Simulation summary

Task: estimate the LAK ΔSCF on r2SCAN geometries result for an O atom (neighbours Ga at 1.86 Å (which has 4 O), Zn at 1.96 Å (5 O), In at 2.22 Å (6 O), In at 2.30 Å (5 O); 1.55 Å from the defect) at an O vacancy (charge +2; the missing O was bonded to 3 In and 1 Zn; nearest metals In at 1.8 Å, Zn at 2.2 Å, In at 2.4 Å, In at 2.6 Å and Zn at 3.3 Å) in melt-quenched amorphous InGaZnO4 (quench rate 270 K/ps) (remark: not checked against measurements; a learned potential made the glass; includes a lasting rearrangement of the glass; without the cell's charged background, about 0.2 eV higher per unit of positive charge).
Answer: O 1s core-level binding energy shift relative to the O average in the defect-free film 0.86 eV